DFT results

PtIrO4 (platinum iridium oxide) (Cmmm), (010) face by RPBE → adsorption energy of OH calculated with the RPBE functional 0.78 eV, adsorption energy of OOH calculated with the RPBE functional 3.78 eV, RPBE adsorption energy difference (OH minus OOH) -3.006 eV
(010) intermetallic Ti4ZnGa3 surface (Fmmm), slab: large by RPBE → adsorption energy of OH calculated with the RPBE functional -2.105 eV
PtBi3 (Im-3), (100) surface by RPBE → adsorption energy of OH calculated with the RPBE functional 0.35 eV, adsorption energy of OOH calculated with the RPBE functional 3.67 eV, RPBE adsorption energy difference (OH minus OOH) -3.321 eV
W3B2 (tungsten boride) (Fddd), (010) face, slab: large by RPBE → adsorption energy of OH calculated with the RPBE functional -2.079 eV